According to DFT-HSE06, L12 Mg3In has an electronic DOS in a window of about ±0.4 eV centered on the Fermi energy of 0.303 states/eV per atom. According to WC, a neutral O interstitial in Ta4V2C3 (space group P3m1) (36-atom cell) has an electronic DOS in a window of about ±0.4 eV centered on the Fermi energy of 0.450 states/eV per atom. At the HISS level, v(Ga)× in tetragonal Ga1 Mn1 V1 (space group I4mm) (calculated in a cell of 27 atoms) shows an electronic DOS in a window of about ±0.4 eV centered on the Fermi energy of 0.426 states/eV per atom. At the DFT-r2SCAN level, Pd(Pt) (site 2 of 2) in tetragonal Ir1 Ni5 Pt4 (space group P4/mmm) (dopant: Pd, 12.5%) shows an electronic DOS in a window of about ±0.4 eV centered on the Fermi energy of 1.151 states/eV per atom, a spin polarisation of the electronic states near the Fermi level of -34.00 %, a net spin magnetization integrated over the cell of 11.25 μ_B and a largest local spin magnetic moment μ_spin of 0.916 μ_B. At the DFT-r2SCAN level, Ga(In) in tetragonal Cu1 In1 Sn2 (space group P4/mmm) (dopant: Ga, 12.5%) (remark: doubtful: the k-mesh, or the interpolation on it, may be too coarse) shows an electronic DOS in a window of about ±0.4 eV centered on the Fermi energy of 0.364 states/eV per atom. At the DFT-PBEsol level, Au(Rh) in cubic Mn1 Nb6 Rh1 (space group Pm-3) (substitution level 1/4) shows an electronic DOS in a window of about ±0.4 eV centered on the Fermi energy of 0.934 states/eV per atom. According to DFT-PBEsol, MgLa2Rh3Ge4 (space group P-4m2) has an electronic DOS in a window of about ±0.4 eV centered on the Fermi energy of 0.618 states/eV per atom. According to DFT-HSE06, Os(Fe) in CsCl-type iron monosilicide (dopant: Os, 3.12%) (remark: doubtful) has an electronic DOS in a window of about ±0.4 eV centered on the Fermi energy of 0.061 states/eV per atom. According to SG4, orthorhombic Au1 Ba1 Cu2 Pt2 (space group Cccm) has an electronic DOS in a window of about ±0.4 eV centered on the Fermi energy of 0.427 states/eV per atom and a mixing enthalpy with respect to P6/mmm BaPt2Au3 and P6/mmm BaPt2Cu3 of -11.52 meV per atom. At the DFT-PBEsol level, tetragonal Ge4 Nb1 Ni2 Zr1 (space group P4mm) shows an electronic DOS in a window of about ±0.4 eV centered on the Fermi energy of 0.625 states/eV per atom and a largest local spin magnetic moment μ_spin of 0.000 μ_B. At the DFT-r2SCAN level, orthorhombic In2 Te1 (space group Cmcm) shows an electronic DOS in a window of about ±0.4 eV centered on the Fermi energy of 0.326 states/eV per atom. According to DFT-HSE06, monoclinic Ga2 Mn1 Rh3 (space group P2/m) has an electronic DOS in a window of about ±0.4 eV centered on the Fermi energy of 0.165 states/eV per atom, a spin polarisation of the electronic states near the Fermi level of -2.72 % and a largest local spin magnetic moment μ_spin of 4.286 μ_B. According to DFT-r2SCAN, a neutral La vacancy (site 5 of 5) in La14InSn (space group P4/mmm) (32-atom cell) has an electronic DOS in a window of about ±0.4 eV centered on the Fermi energy of 1.286 states/eV per atom. According to DFT-PBEsol, Sb(Tc) in rhombohedral Ag2 I6 Tc1 (space group R-3) (substitution level 1/4) has an electronic DOS in a window of about ±0.4 eV centered on the Fermi energy of 0.806 states/eV per atom. At the DFT-HSE06 level, La4CoBi2 (space group Cmmm) shows an electronic DOS in a window of about ±0.4 eV centered on the Fermi energy of 0.541 states/eV per atom, a polycrystalline shear modulus in the Voigt-Reuss-Hill approximation of 17.14 GPa, a Young's modulus (Voigt–Reuss–Hill average) of 45.65 GPa, a Poisson's ratio (Hill) of 0.332, a vL (polycrystal) of 2.919 km/s and a transverse wave speed cT in a polycrystalline solid of 1.465 km/s. At the optB86b-vdW level, Ni(Co) in tetragonal Al4 Co1 Ru3 (space group P4/mmm) (substitution level 1/4) shows an electronic DOS in a window of about ±0.4 eV centered on the Fermi energy of 0.679 states/eV per atom. At the DFT (LDA) level, tetragonal Ti1 V5 W2 (space group I4/mmm) shows an electronic DOS in a window of about ±0.4 eV centered on the Fermi energy of 1.421 states/eV per atom. According to HSE12s, tetragonal ZrS (zirconium monosulfide) (space group P4/nmm) has an electronic DOS in a window of about ±0.4 eV centered on the Fermi energy of 0.505 states/eV per atom. According to DFT-HSE06, Au(Ni) (3-fold site) in monoclinic Ge4 Nb1 Ni3 Ti4 (space group Pm) (substitution level 1/6) has an electronic DOS in a window of about ±0.4 eV centered on the Fermi energy of 0.468 states/eV per atom. At the HSE12s+SOC level, N(S) (next to 1 Mo and 2 Nb) in orthorhombic Mo2 Nb1 Re1 S8 (space group Pmm2) (substitution level 1/16) shows an electronic DOS in a window of about ±0.4 eV centered on the Fermi energy of 0.229 states/eV per atom. At the DFT-PBEsol level, monoclinic Ba1 Ca1 Sn2 Zn2 (space group Cm) shows an electronic DOS in a window of about ±0.4 eV centered on the Fermi energy of 0.281 states/eV per atom. At the rVV10 level, Al(Sn) (site 2 of 2) in triclinic Se10 Sn3 Ti2 (space group P-1) (substitution level 1/6) shows an electronic DOS in a window of about ±0.4 eV centered on the Fermi energy of 0.416 states/eV per atom. At the SOGGA level, V(Fe)× in orthorhombic Al3 Ca1 Fe2 (space group Cmcm) (calculated in a cell of 24 atoms) shows an electronic DOS in a window of about ±0.4 eV centered on the Fermi energy of 0.766 states/eV per atom, a spin polarisation of the electronic states near the Fermi level of -23.79 %, a net spin magnetization integrated over the cell of 9.429 μ_B and a largest local spin magnetic moment μ_spin of 1.581 μ_B. At the HSEsol level, Pd(Ru) in hexagonal Pt1 Ru3 (space group P63/mmc) (substitution level 1/18) shows an electronic DOS in a window of about ±0.4 eV centered on the Fermi energy of 0.794 states/eV per atom.